Relaxed structures from a DFT study of these cases:
- HfCl4 adsorbed on a full inhibitor layer of p-toluidine (bound by toluidine → C7H8N* + ½ H2; 4.0 per nm²) on bare Cu(111)
- the reaction [C7H8N]* + HfCl4 → Cl* + [C7H8N]HfCl3 at a full inhibitor layer of p-toluidine (bound by toluidine → C7H8N* + ½ H2; 4.0 per nm²) on bare Cu(111)
- the reaction HfCl4 → HfCl3* + Cl* at a full inhibitor layer of p-toluidine (bound by toluidine → C7H8N* + ½ H2; 4.0 per nm²) on bare Cu(111)
- HfCl4 adsorbed on a full inhibitor layer of p-toluidine (bound by toluidine → C7H8N* + ½ H2; 4.0 per nm²), less one molecule per cell, on bare Cu(111)
- the reaction [C7H8N]* + HfCl4 → Cl* + [C7H8N]HfCl3 at a full inhibitor layer of p-toluidine (bound by toluidine → C7H8N* + ½ H2; 4.0 per nm²), less one molecule per cell, on bare Cu(111)
- the reaction HfCl4 → HfCl4* (between the inhibitors) at a full inhibitor layer of p-toluidine (bound by toluidine → C7H8N* + ½ H2; 4.0 per nm²), less one molecule per cell, on bare Cu(111)

They can include metastable forms and reference structures, such as a clean host or a free molecule. Learned potentials proposed many of the starting structures, and made any amorphous part.

A slab (C35ClCu108H40N5), relaxed in r2SCAN+rVV10 with the first 54 atoms held:
189
Lattice="13.0813 0 0 -6.5407 11.3288 0 0 0 30" pbc="T T F"
Cu 2.907 0 6
Cu 7.267 0 6
Cu 11.628 0 6
Cu 0.727 1.259 6
Cu 5.087 1.259 6
Cu 9.448 1.259 6
Cu -1.454 2.518 6
Cu 2.907 2.518 6
Cu 7.267 2.518 6
Cu 0.727 3.776 6
Cu 5.087 3.776 6
Cu 9.448 3.776 6
Cu -1.454 5.035 6
Cu 2.907 5.035 6
Cu 7.267 5.035 6
Cu -3.634 6.294 6
Cu 0.727 6.294 6
Cu 5.087 6.294 6
Cu -1.454 7.553 6
Cu 2.907 7.553 6
Cu 7.267 7.553 6
Cu -3.634 8.811 6
Cu 0.727 8.811 6
Cu 5.087 8.811 6
Cu -5.814 10.07 6
Cu -1.453 10.07 6
Cu 2.907 10.07 6
Cu 1.454 0 8.056
Cu 5.814 0 8.056
Cu 10.174 0 8.056
Cu -0.727 1.259 8.056
Cu 3.634 1.259 8.056
Cu 7.994 1.259 8.056
Cu 1.454 2.518 8.056
Cu 5.814 2.518 8.056
Cu 10.174 2.518 8.056
Cu -0.727 3.776 8.056
Cu 3.634 3.776 8.056
Cu 7.994 3.776 8.056
Cu -2.907 5.035 8.056
Cu 1.454 5.035 8.056
Cu 5.814 5.035 8.056
Cu -0.727 6.294 8.056
Cu 3.634 6.294 8.056
Cu 7.994 6.294 8.056
Cu -2.907 7.553 8.056
Cu 1.454 7.553 8.056
Cu 5.814 7.553 8.056
Cu -5.087 8.811 8.056
Cu -0.727 8.811 8.056
Cu 3.634 8.811 8.056
Cu -2.907 10.07 8.056
Cu 1.454 10.07 8.056
Cu 5.814 10.07 8.056
Cu 4.355 0.013 10.076
Cu 6.531 1.227 10.134
Cu 10.902 1.238 10.107
Cu 2.174 1.273 10.089
Cu -0.032 2.496 10.1
Cu 4.357 2.506 10.102
Cu 8.722 2.547 10.105
Cu 2.201 3.784 10.141
Cu 6.511 3.76 10.075
Cu -0.015 5.021 10.055
Cu 4.34 5.016 10.129
Cu 8.727 5.013 10.101
Cu -2.208 6.267 10.098
Cu 2.183 6.274 10.099
Cu 6.544 6.324 10.099
Cu 4.324 7.543 10.084
Cu 0.005 7.582 10.096
Cu -2.202 8.794 10.053
Cu 6.545 8.792 10.105
Cu -4.393 10.046 10.102
Cu 0.008 10.054 10.097
Cu 4.361 10.101 10.102
Cu 2.15 11.311 10.086
Cu 10.889 3.73 10.158
Cu 8.713 7.506 10.156
Cu 2.165 8.777 10.154
Cu 6.533 11.286 10.153
Cu 9.357 1.257 12.036
Cu 7.202 5.03 12.027
Cu 0.648 6.301 12.021
Cu 5.018 8.811 12.028
Cu -1.531 10.061 12.012
Cu 0.765 1.25 12.088
Cu 7.252 2.517 12.097
Cu 0.714 3.761 12.075
Cu -1.415 5.014 12.094
Cu 5.097 6.315 12.078
Cu -1.47 7.533 12.07
Cu -3.593 8.79 12.103
Cu 2.915 10.079 12.091
Cu -3.654 11.302 12.072
Cu 5.063 1.224 12.167
Cu 2.88 2.522 12.17
Cu 11.603 2.472 12.241
Cu 5.089 3.791 12.157
Cu 9.439 6.236 12.234
Cu 2.87 7.541 12.241
Cu 7.252 10.034 12.247
Cu 0.69 11.321 12.238
Cu 9.418 3.747 12.296
Cu 2.863 5.053 12.277
Cu 7.263 7.537 12.277
Cu 0.671 8.806 12.285
Cu 5.083 11.314 12.281
N 11.431 1.224 13.845
N 2.608 6.291 13.841
N 0.412 10.07 13.822
N 9.327 4.992 13.87
N 7.16 8.77 13.855
H 1.025 0.838 14.032
H -1.124 4.36 13.963
H -3.331 8.017 13.959
Cl 4.397 2.535 14.051
H 5.262 5.866 14.106
H 1.634 6.322 14.138
H 3.008 9.435 14.112
H -0.557 10.141 14.131
H 10.469 1.19 14.181
H 8.378 5.034 14.233
H 6.219 8.786 14.243
C -1.501 4.923 14.828
C -3.662 8.651 14.792
C 0.559 1.314 14.905
C -2.87 5.182 14.941
C -5.014 8.99 14.903
C 1.223 10.324 14.937
C -0.829 1.47 14.956
C 4.776 6.309 14.982
C 3.392 6.495 14.985
C 2.58 9.994 14.951
H 0.436 4.947 15.734
H -1.714 8.624 15.678
C -2.748 8.942 15.797
H 2.442 1.509 15.89
C -0.612 5.21 15.855
C 1.369 1.646 15.979
H 6.624 6.488 16.04
H 4.42 9.972 16.032
C 5.547 6.616 16.093
C -5.425 9.575 16.11
C 3.374 10.261 16.055
C 0.692 10.932 16.085
H -0.354 11.227 16.088
C 11.702 1.917 16.167
H 10.628 2.056 16.24
C 9.759 5.658 16.18
C 2.805 6.932 16.183
H 1.733 7.102 16.212
H 6.616 9.859 16.233
H 8.701 5.856 16.317
C -3.155 9.544 16.984
C -1.06 5.733 17.067
C -4.516 9.838 17.12
C 0.824 2.109 17.175
C -0.566 2.222 17.247
C -2.436 5.924 17.212
C 2.846 10.837 17.207
C 1.488 11.171 17.194
C 4.969 7.075 17.276
C 3.577 7.203 17.299
H -1.181 9.502 17.837
H 2.707 2.701 18.028
H 0.858 5.573 18.027
H -4.87 10.304 18.035
H 7.586 0.308 18.07
H -2.824 6.311 18.149
C -2.189 9.827 18.097
H -1.025 2.589 18.161
C -0.109 6.051 18.184
H 3.089 7.558 18.203
H 4.75 11.008 18.186
H 0.068 7.13 18.262
H 6.839 7.108 18.337
H -2.146 10.896 18.327
C 1.701 2.429 18.351
C 3.688 11.042 18.431
C 5.805 7.431 18.47
H 5.822 8.514 18.633
H 10.025 0.678 18.901
H 1.296 3.255 18.938
H 1.794 1.571 19.026
H -2.483 9.315 19.018
H -0.505 5.723 19.148
H 3.488 10.268 19.18
H 5.414 6.974 19.382

A molecule (C7Cl3H8HfN), relaxed in r2SCAN+rVV10:
20
C7Cl3H8HfN
C 0.992 1.781 2.827
C 0.616 1.129 1.53
C 0.948 1.699 0.303
C 0.617 1.085 -0.896
C -0.066 -0.132 -0.904
N -0.41 -0.764 -2.106
C -0.406 -0.712 0.323
C -0.069 -0.088 1.512
H 0.153 1.792 3.524
H 1.81 1.245 3.316
H 1.318 2.81 2.673
H 1.477 2.646 0.282
H 0.887 1.553 -1.837
H -0.094 -0.226 -2.908
H -0.94 -1.657 0.352
H -0.347 -0.557 2.45
Hf -1.375 -2.466 -2.518
Cl -3.485 -2.334 -1.565
Cl -1.425 -2.596 -4.829
Cl -0.201 -4.206 -1.53

A slab (C35Cl4Cu108H40HfN5), relaxed in r2SCAN+rVV10 with the first 54 atoms held:
193
Lattice="13.0813 0 0 -6.5407 11.3288 0 0 0 27.5" pbc="T T F"
Cu 2.907 0 6
Cu 7.267 0 6
Cu 11.628 0 6
Cu 0.727 1.259 6
Cu 5.087 1.259 6
Cu 9.448 1.259 6
Cu -1.454 2.518 6
Cu 2.907 2.518 6
Cu 7.267 2.518 6
Cu 0.727 3.776 6
Cu 5.087 3.776 6
Cu 9.448 3.776 6
Cu -1.454 5.035 6
Cu 2.907 5.035 6
Cu 7.267 5.035 6
Cu -3.634 6.294 6
Cu 0.727 6.294 6
Cu 5.087 6.294 6
Cu -1.454 7.553 6
Cu 2.907 7.553 6
Cu 7.267 7.553 6
Cu -3.634 8.811 6
Cu 0.727 8.811 6
Cu 5.087 8.811 6
Cu -5.814 10.07 6
Cu -1.453 10.07 6
Cu 2.907 10.07 6
Cu 1.454 0 8.055
Cu 5.814 0 8.055
Cu 10.174 0 8.055
Cu -0.727 1.259 8.055
Cu 3.634 1.259 8.055
Cu 7.994 1.259 8.055
Cu 1.454 2.518 8.055
Cu 5.814 2.518 8.055
Cu 10.174 2.518 8.055
Cu -0.727 3.776 8.055
Cu 3.634 3.776 8.055
Cu 7.994 3.776 8.055
Cu -2.907 5.035 8.055
Cu 1.454 5.035 8.055
Cu 5.814 5.035 8.055
Cu -0.727 6.294 8.055
Cu 3.634 6.294 8.055
Cu 7.994 6.294 8.055
Cu -2.907 7.553 8.055
Cu 1.454 7.553 8.055
Cu 5.814 7.553 8.055
Cu -5.087 8.811 8.055
Cu -0.727 8.811 8.055
Cu 3.634 8.811 8.055
Cu -2.907 10.07 8.055
Cu 1.454 10.07 8.055
Cu 5.814 10.07 8.055
Cu 13.076 0.002 10.098
Cu 6.51 1.236 10.106
Cu 10.912 1.224 10.091
Cu 2.147 1.278 10.137
Cu -0.001 2.495 10.074
Cu 8.717 2.495 10.067
Cu 2.185 3.771 10.1
Cu 6.525 3.76 10.064
Cu 10.893 3.776 10.051
Cu 4.335 5.008 10.109
Cu 8.716 5.02 10.071
Cu 0.01 5.07 10.089
Cu -2.193 6.297 10.073
Cu 6.548 6.302 10.114
Cu 4.337 7.538 10.091
Cu 8.71 7.536 10.127
Cu -0.004 7.551 10.096
Cu 2.157 8.779 10.114
Cu 6.539 8.769 10.102
Cu -4.368 10.04 10.074
Cu 4.381 10.068 10.125
Cu -2.183 11.326 10.107
Cu 2.169 11.304 10.078
Cu 4.349 2.472 10.154
Cu 2.186 6.26 10.188
Cu -2.204 8.844 10.162
Cu -0.022 10.044 10.16
Cu 11.576 2.575 12.029
Cu 0.645 3.799 12.027
Cu 7.231 10.045 12.042
Cu -3.728 11.305 12.034
Cu 9.463 1.246 12.087
Cu 7.293 2.502 12.079
Cu 5.154 3.74 12.102
Cu 9.442 3.727 12.105
Cu -1.461 5.032 12.09
Cu 7.271 4.99 12.067
Cu 5.103 6.246 12.097
Cu 9.466 6.194 12.1
Cu -1.527 7.54 12.068
Cu 5.102 8.769 12.116
Cu 2.92 10.047 12.079
Cu 0.789 11.321 12.105
Cu 2.869 2.476 12.2
Cu 0.698 6.295 12.225
Cu 2.99 7.518 12.171
Cu -3.695 8.782 12.23
Cu 0.65 8.832 12.205
Cu 5.092 1.243 12.266
Cu 0.667 1.272 12.255
Cu 2.925 4.981 12.292
Cu 7.232 7.494 12.301
Cu -1.531 10.083 12.286
Cu 5.077 11.285 12.263
N 2.716 3.681 13.811
N 0.803 7.662 13.768
N 4.949 0.086 13.88
N -0.495 0.864 13.852
N 8.383 7.929 13.86
H 7.461 1.018 14.006
H 2.657 9.565 14.046
H 11.895 1.579 14.08
H 1.752 3.585 14.125
H 5.263 4.431 14.178
H 4.016 0.077 14.286
H 7.911 5.326 14.302
H -0.005 7.395 14.323
H -4.792 10.818 14.305
C 2.966 8.587 14.425
H -4.922 8.729 14.443
C -3.859 7.02 14.525
C 1.984 7.582 14.525
C 8.913 5.647 14.582
C 7.203 0.308 14.799
H -0.383 3.948 14.832
C 3.543 3.349 14.893
C 4.884 3.749 14.945
C -0.659 11.186 14.9
H 9.584 3.66 15.036
H 4.926 9.268 15
C -0.09 0.29 15.06
C 9.839 4.717 15.062
C -2.646 7.424 15.117
H -2.393 8.478 15.116
C 4.198 8.464 15.083
C -5.435 10.903 15.184
C 2.247 6.51 15.393
H 1.5 5.73 15.501
H 9.178 0.337 15.611
C -1.997 5.117 15.551
C -1.756 6.499 15.636
C 1.621 11.303 15.745
C -0.9 4.124 15.788
H 2.013 2.262 15.95
C 4.469 7.367 15.887
C 3.048 2.597 15.966
C 5.702 3.382 16.002
H 6.74 3.709 16.011
H 6.424 6.499 15.977
H -1.277 3.16 16.128
C 3.451 6.417 16.066
H -0.83 6.848 16.087
C -0.992 10.475 16.061
C 12.214 0.44 16.222
H 11.27 0.973 16.158
H -2.024 10.183 16.222
C -5.041 10.369 16.406
H -0.161 4.478 16.508
C 5.797 7.192 16.549
H -4.109 9.814 16.471
H 6.336 8.138 16.618
H 3.626 5.573 16.724
C 1.306 10.522 16.856
C 3.869 2.253 17.031
C -0.03 10.141 17.003
C 5.213 2.629 17.071
H 3.259 9.799 17.391
C 6.085 11.252 17.438
H 5.692 6.771 17.551
C -5.802 10.538 17.562
H 3.457 1.663 17.844
H 6.927 1.609 17.866
H -0.325 9.57 17.879
C 2.347 10.162 17.873
Cl 9.809 2.794 18.074
Cl 8.676 6.508 18.058
C 6.106 2.241 18.211
H 11.999 0.073 18.313
H 1.988 9.385 18.548
H 2.623 11.03 18.482
H 6.551 3.121 18.685
Hf 10.126 4.936 18.904
H -4.334 9.638 18.852
C -5.374 9.964 18.88
H 5.556 1.69 18.975
Cl -0.764 5.672 18.988
H 7.1 9.095 19.15
H -5.482 10.695 19.683
Cl 9.515 4.755 21.112

A slab (C35Cl4Cu108H40HfN5), relaxed in r2SCAN+rVV10 with the first 54 atoms held:
193
Lattice="13.0813 0 0 -6.5407 11.3288 0 0 0 27.5" pbc="T T F"
Cu 2.907 0 6
Cu 7.267 0 6
Cu 11.628 0 6
Cu 0.727 1.259 6
Cu 5.087 1.259 6
Cu 9.448 1.259 6
Cu -1.454 2.518 6
Cu 2.907 2.518 6
Cu 7.267 2.518 6
Cu 0.727 3.776 6
Cu 5.087 3.776 6
Cu 9.448 3.776 6
Cu -1.454 5.035 6
Cu 2.907 5.035 6
Cu 7.267 5.035 6
Cu -3.634 6.294 6
Cu 0.727 6.294 6
Cu 5.087 6.294 6
Cu -1.454 7.553 6
Cu 2.907 7.553 6
Cu 7.267 7.553 6
Cu -3.634 8.811 6
Cu 0.727 8.811 6
Cu 5.087 8.811 6
Cu -5.814 10.07 6
Cu -1.453 10.07 6
Cu 2.907 10.07 6
Cu 1.454 0 8.055
Cu 5.814 0 8.055
Cu 10.174 0 8.055
Cu -0.727 1.259 8.055
Cu 3.634 1.259 8.055
Cu 7.994 1.259 8.055
Cu 1.454 2.518 8.055
Cu 5.814 2.518 8.055
Cu 10.174 2.518 8.055
Cu -0.727 3.776 8.055
Cu 3.634 3.776 8.055
Cu 7.994 3.776 8.055
Cu -2.907 5.035 8.055
Cu 1.454 5.035 8.055
Cu 5.814 5.035 8.055
Cu -0.727 6.294 8.055
Cu 3.634 6.294 8.055
Cu 7.994 6.294 8.055
Cu -2.907 7.553 8.055
Cu 1.454 7.553 8.055
Cu 5.814 7.553 8.055
Cu -5.087 8.811 8.055
Cu -0.727 8.811 8.055
Cu 3.634 8.811 8.055
Cu -2.907 10.07 8.055
Cu 1.454 10.07 8.055
Cu 5.814 10.07 8.055
Cu 6.506 1.228 10.105
Cu 10.909 1.216 10.091
Cu 2.143 1.272 10.134
Cu -0.005 2.486 10.073
Cu 4.345 2.465 10.148
Cu 8.714 2.487 10.067
Cu 6.521 3.75 10.063
Cu 2.18 3.763 10.099
Cu 10.889 3.768 10.051
Cu 4.331 5 10.107
Cu 8.711 5.01 10.067
Cu 0.007 5.062 10.086
Cu -2.195 6.288 10.068
Cu 6.545 6.292 10.11
Cu -0.007 7.544 10.095
Cu 4.335 7.529 10.087
Cu 8.707 7.529 10.121
Cu 2.152 8.773 10.11
Cu 6.535 8.761 10.099
Cu -4.373 10.032 10.073
Cu 4.378 10.06 10.122
Cu -2.188 11.319 10.104
Cu 2.165 11.297 10.076
Cu 6.531 11.323 10.098
Cu 2.181 6.251 10.175
Cu -2.208 8.837 10.157
Cu -0.026 10.036 10.158
Cu 11.57 2.568 12.032
Cu 0.637 3.789 12.026
Cu 7.226 10.034 12.042
Cu -3.738 11.298 12.032
Cu 9.458 1.238 12.088
Cu 7.288 2.493 12.079
Cu 5.15 3.733 12.098
Cu 9.437 3.719 12.106
Cu -1.464 5.025 12.086
Cu 7.267 4.979 12.066
Cu 5.1 6.238 12.095
Cu 9.462 6.187 12.085
Cu -1.533 7.533 12.065
Cu 5.097 8.76 12.113
Cu 2.916 10.041 12.076
Cu 0.784 11.313 12.105
Cu 2.862 2.47 12.197
Cu 0.697 6.287 12.221
Cu 2.984 7.51 12.152
Cu -3.7 8.777 12.233
Cu 0.648 8.823 12.207
Cu 5.085 1.237 12.259
Cu 0.661 1.263 12.255
Cu 2.922 4.976 12.282
Cu 7.23 7.481 12.289
Cu -1.537 10.076 12.275
Cu 5.073 11.277 12.262
N 2.709 3.68 13.805
N 0.797 7.651 13.771
N 8.39 7.906 13.845
N 4.925 0.082 13.87
N 12.579 0.853 13.854
H 7.448 0.982 14.015
H 2.666 9.538 14.049
H 11.895 1.571 14.088
H 1.742 3.598 14.114
H 5.263 4.396 14.188
H 3.988 0.075 14.268
H 7.913 5.297 14.287
H -0.016 7.378 14.315
H -4.824 10.76 14.287
C 2.96 8.563 14.448
H -4.96 8.678 14.448
C -3.856 6.99 14.513
C 1.97 7.565 14.539
C 8.915 5.618 14.57
C 7.177 0.268 14.799
C 3.525 3.335 14.89
H -0.401 3.857 14.866
C -0.692 11.168 14.892
H 9.585 3.629 15.021
C 4.869 3.721 14.953
C 9.841 4.685 15.047
H 4.921 9.229 15.03
C -0.099 0.27 15.058
C -2.643 7.392 15.106
H -2.387 8.446 15.105
C 4.187 8.43 15.108
C -5.457 10.858 15.172
C 2.22 6.489 15.405
C -1.997 5.085 15.538
H 1.469 5.714 15.506
H 9.149 0.252 15.623
C -1.755 6.465 15.627
C 1.585 11.237 15.747
C -0.91 4.091 15.813
H 1.977 2.256 15.929
H 6.427 6.509 15.935
C 4.449 7.324 15.906
C 3.013 2.584 15.956
C 5.674 3.346 16.017
H 6.715 3.662 16.035
C 3.424 6.383 16.078
H -0.831 6.813 16.084
C -1.046 10.46 16.052
C 12.22 0.435 16.227
H 11.288 0.989 16.172
H -1.294 3.15 16.207
H -2.086 10.198 16.209
H -4.145 9.736 16.441
C -5.065 10.313 16.387
H -0.163 4.474 16.508
C 5.779 7.134 16.56
H 3.592 5.533 16.731
H 6.291 8.086 16.706
C 1.252 10.448 16.845
C 3.822 2.231 17.027
C -0.095 10.099 16.991
C 5.168 2.597 17.081
C 6.093 11.239 17.439
H 5.682 6.63 17.523
H 2.593 8.96 17.618
C -5.811 10.496 17.551
H 3.397 1.642 17.835
C 2.287 9.991 17.827
H 3.183 10.609 17.771
H 6.883 1.591 17.894
H -0.404 9.531 17.864
Cl 9.734 2.676 18.063
Cl 8.637 6.391 18.081
C 6.043 2.202 18.232
H 12.024 0.078 18.322
H 6.463 3.081 18.732
H -4.311 9.722 18.887
C -5.387 9.898 18.859
H 1.909 10.021 18.852
H 5.487 1.629 18.974
Hf 9.997 4.78 18.995
H 7.206 8.934 19.033
Cl -0.887 5.482 19.106
H -5.65 10.549 19.696
Cl 9.304 4.555 21.175

A slab (C35Cu108H40N5), relaxed in r2SCAN+rVV10 with the first 54 atoms held:
188
Lattice="13.0813 0 0 -6.5407 11.3288 0 0 0 27.5" pbc="T T F"
Cu 2.907 0 6
Cu 7.267 0 6
Cu 11.628 0 6
Cu 0.727 1.259 6
Cu 5.087 1.259 6
Cu 9.448 1.259 6
Cu -1.454 2.518 6
Cu 2.907 2.518 6
Cu 7.267 2.518 6
Cu 0.727 3.776 6
Cu 5.087 3.776 6
Cu 9.448 3.776 6
Cu -1.454 5.035 6
Cu 2.907 5.035 6
Cu 7.267 5.035 6
Cu -3.634 6.294 6
Cu 0.727 6.294 6
Cu 5.087 6.294 6
Cu -1.454 7.553 6
Cu 2.907 7.553 6
Cu 7.267 7.553 6
Cu -3.634 8.811 6
Cu 0.727 8.811 6
Cu 5.087 8.811 6
Cu -5.814 10.07 6
Cu -1.453 10.07 6
Cu 2.907 10.07 6
Cu 1.454 0 8.055
Cu 5.814 0 8.055
Cu 10.174 0 8.055
Cu -0.727 1.259 8.055
Cu 3.634 1.259 8.055
Cu 7.994 1.259 8.055
Cu 1.454 2.518 8.055
Cu 5.814 2.518 8.055
Cu 10.174 2.518 8.055
Cu -0.727 3.776 8.055
Cu 3.634 3.776 8.055
Cu 7.994 3.776 8.055
Cu -2.907 5.035 8.055
Cu 1.454 5.035 8.055
Cu 5.814 5.035 8.055
Cu -0.727 6.294 8.055
Cu 3.634 6.294 8.055
Cu 7.994 6.294 8.055
Cu -2.907 7.553 8.055
Cu 1.454 7.553 8.055
Cu 5.814 7.553 8.055
Cu -5.087 8.811 8.055
Cu -0.727 8.811 8.055
Cu 3.634 8.811 8.055
Cu -2.907 10.07 8.055
Cu 1.454 10.07 8.055
Cu 5.814 10.07 8.055
Cu 13.075 0.004 10.096
Cu 6.51 1.233 10.107
Cu 10.913 1.228 10.098
Cu 2.144 1.281 10.132
Cu -0.005 2.498 10.078
Cu 8.719 2.497 10.069
Cu 2.181 3.772 10.101
Cu 6.523 3.759 10.065
Cu 10.893 3.776 10.057
Cu 4.333 5.005 10.109
Cu 8.716 5.02 10.074
Cu 0.008 5.071 10.093
Cu -2.192 6.295 10.074
Cu 6.546 6.298 10.108
Cu 4.338 7.538 10.088
Cu 8.714 7.537 10.116
Cu -0.001 7.551 10.099
Cu 2.158 8.78 10.116
Cu 6.538 8.772 10.093
Cu -4.366 10.042 10.071
Cu 4.38 10.071 10.123
Cu -2.18 11.323 10.105
Cu 2.17 11.307 10.077
Cu 4.348 2.469 10.16
Cu 2.185 6.26 10.187
Cu -2.2 8.843 10.158
Cu -0.015 10.039 10.162
Cu 11.571 2.575 12.048
Cu 0.638 3.799 12.034
Cu 7.232 10.048 12.03
Cu -3.719 11.315 12.024
Cu 9.466 1.245 12.094
Cu 7.29 2.499 12.071
Cu 5.153 3.739 12.106
Cu 9.438 3.73 12.119
Cu -1.465 5.031 12.105
Cu 7.273 4.987 12.071
Cu 5.098 6.246 12.09
Cu 9.466 6.2 12.098
Cu -1.521 7.536 12.065
Cu 5.099 8.773 12.109
Cu 2.923 10.051 12.081
Cu 0.797 11.317 12.107
Cu 0.66 1.278 12.248
Cu 2.865 2.481 12.2
Cu 0.702 6.291 12.23
Cu 2.99 7.52 12.169
Cu -3.681 8.796 12.221
Cu 0.664 8.817 12.222
Cu 5.084 1.238 12.278
Cu 2.918 4.981 12.29
Cu 7.228 7.496 12.254
Cu -1.51 10.076 12.271
Cu 5.083 11.287 12.27
N 2.691 3.686 13.815
N 0.804 7.643 13.798
N 8.407 7.939 13.782
N 5.023 0.048 13.88
N -0.444 0.831 13.875
H 7.372 1.318 14.073
H 11.927 1.507 14.145
H 1.73 3.578 14.135
H 2.662 9.542 14.068
H 5.212 4.498 14.164
H -4.672 10.866 14.175
H 7.658 5.428 14.348
H -0.003 7.348 14.339
H -2.433 11.291 14.314
H -4.996 8.678 14.403
C -3.927 6.963 14.488
C 2.961 8.569 14.466
C 1.978 7.566 14.565
C 8.679 5.653 14.657
C 7.242 0.513 14.799
C 3.539 3.35 14.877
C 4.868 3.782 14.916
H -2.274 8.266 14.891
C -0.532 11.182 14.861
C 0.033 0.228 15.04
C -2.661 7.26 15.021
H 4.925 9.244 15.027
C 4.194 8.445 15.122
C -5.279 10.889 15.082
H 9.079 3.659 15.342
C 9.467 4.671 15.26
C 2.239 6.496 15.439
H 1.492 5.715 15.548
H 9.186 0.809 15.628
H -0.83 3.469 15.552
C 8.25 0.265 15.723
C -1.904 6.289 15.66
C -2.349 4.967 15.756
H 2.057 2.198 15.936
C 3.082 2.56 15.944
C 4.463 7.355 15.937
C -0.726 10.313 15.945
C 5.715 3.41 15.951
H 6.741 3.764 15.951
C 3.442 6.407 16.115
H -0.938 6.555 16.082
H -1.684 9.821 16.063
C 12.385 0.286 16.242
H 11.417 0.775 16.243
H -3.849 9.8 16.244
C -1.471 3.899 16.333
H 6.279 6.278 16.331
C -4.808 10.309 16.254
H 6.443 8.039 16.418
C 5.779 7.202 16.637
H 11.022 3.084 16.757
H 3.615 5.562 16.775
C 1.532 10.691 16.768
C 0.284 10.069 16.863
C 3.931 2.21 16.981
C 5.268 2.622 17.008
H -0.814 4.289 17.112
H 3.395 9.774 17.331
C -5.528 10.374 17.444
C 6.327 11.044 17.408
H 5.646 7.144 17.721
H 0.097 9.379 17.681
H 3.548 1.588 17.786
C 2.621 10.419 17.761
H 7.155 2.7 18.031
H 9.649 0.017 18.075
H 6.34 1.141 18.133
C 6.179 2.222 18.129
H 5.728 11.106 18.311
H -4.085 9.207 18.529
C -5.017 9.746 18.707
H 2.232 9.923 18.651
H 5.762 2.497 19.101
H 7.341 9.036 19.117
H -4.829 10.495 19.48
